Simulation summary

| Crystal | Space group | Case | Method | Remark | Result |
|---|---|---|---|---|---|
| Ru3GaAl2 | Cmmm | - | r2SCAN+SOC | - | electronic density of states near the Fermi level (within about 0.2 eV) 0.772 states/eV per atom |
| RuCu2Al6 | P-3m1 | - | DFT (LDA) | doubtful | electronic density of states near the Fermi level (within about 0.2 eV) 0.386 states/eV per atom |
| MnZn2N3 | Cmc21 | (100) surface, 4.7 Å film | WC | not the ground state | electronic density of states near the Fermi level (within about 0.2 eV) 0.258 states/eV per atom; spin polarisation near the Fermi level 2.31 %; highest spin magnetic moment among all atomic sites 1.550 μ_B |
| tetragonal VMo$_2$(001) surface | No. 139 | 13.8 Å film | DFT (r2SCAN) | - | electronic density of states near the Fermi level (within about 0.2 eV) 1.085 states/eV per atom |
| hexagonal RhZn$_2$Ga | No. 194 | - | optB88-vdW | - | electronic density of states near the Fermi level (within about 0.2 eV) 0.463 states/eV per atom |
| orthorhombic Fe$_2$Pd$_7$(001) surface | No. 69 | 11.6 Å film | DFT (r2SCAN) | - | electronic density of states near the Fermi level (within about 0.2 eV) 0.540 states/eV per atom; spin polarisation near the Fermi level -41.86 %; highest spin magnetic moment among all atomic sites 3.651 μ_B |
| hexagonal SrPdSb | No. 187 | - | HISS+SOC | - | electronic density of states near the Fermi level (within about 0.2 eV) 0.431 states/eV per atom; avg. Fermi velocity v$_F$ 6.978 10⁵ m/s |
| hexagonal Pd$_6$SnTe$_2$(10-10) surface | No. 189 | 19.3 Å film | DFT (r2SCAN) | - | electronic density of states near the Fermi level (within about 0.2 eV) 0.425 states/eV per atom |
| monoclinic Au$_3$In$_2$Bi$_2$(001) surface | No. 12 | 17.2 Å film | r2SCAN+D3(BJ)+SOC | - | electronic density of states near the Fermi level (within about 0.2 eV) 0.351 states/eV per atom |
| V2MoGe6 | C222 | - | DFT (PBEsol) | - | electronic density of states near the Fermi level (within about 0.2 eV) 0.529 states/eV per atom; polycrystalline shear modulus in the Voigt-Reuss-Hill approximation 117.5 GPa; VRH Young's modulus 283.1 GPa; Poisson's ratio ν$_H$ in the Hill approximation 0.205; polycrystalline P-wave velocity 6.254 km/s; transverse elastic wave velocity in the polycrystal 3.810 km/s |
| trigonal Ni$_2$AgIn$_2$(11-20) surface | No. 156 | 6.4 Å film | HSEsol | - | electronic density of states near the Fermi level (within about 0.2 eV) 0.442 states/eV per atom |
| tetragonal RuIr$_3$(110) surface | No. 123 | 3.8 Å film | HISS | - | electronic density of states near the Fermi level (within about 0.2 eV) 1.083 states/eV per atom |
| cubic Ta$_2$WMn(110) surface | No. 225 | 8.8 Å film | DFT (r2SCAN) | - | electronic density of states near the Fermi level (within about 0.2 eV) 0.741 states/eV per atom; spin polarisation near the Fermi level -22.07 %; highest spin magnetic moment among all atomic sites 3.726 μ_B |
| Sc$_2$PdSi$_2$ | - | thin film exposing the (100) face, about 13 Å thick (on the ordered crystal's own axes), with Zr for the outermost Sc | DFT (r2SCAN) | - | electronic density of states near the Fermi level (within about 0.2 eV) 0.481 states/eV per atom |
| Nb2VC2 | - | (001) film, about 11 Å thick (on the ordered crystal's own axes), with Cr for the outermost V | DFT (r2SCAN) | - | electronic density of states near the Fermi level (within about 0.2 eV) 0.477 states/eV per atom; spin polarisation near the Fermi level 26.56 %; highest spin magnetic moment among all atomic sites 2.864 μ_B |
| orthorhombic Ni$_3$P(001) surface | No. 63 | 13.1 Å film | r2SCAN+rVV10 | - | electronic density of states near the Fermi level (within about 0.2 eV) 0.570 states/eV per atom |